{"formula": "hafnium zirconium titanium oxide HfZr₂TiO₈", "sg": "I4̄2m, no. 121", "case": "-2% biaxial strain in the (110) plane", "xc": "MACE-MPA-0 (machine-learned potential)", "average volume per atom [Å3/atom]": 11.2}